Crystal  Space group  Case  Theory  Energy relative to the Pm ordering with 46% unlike pairs [meV atom⁻¹]
Cd4AsPCl2  Pm  62% unlike-species pairs, Pm ordering  rev-vdW-DF2  -93.28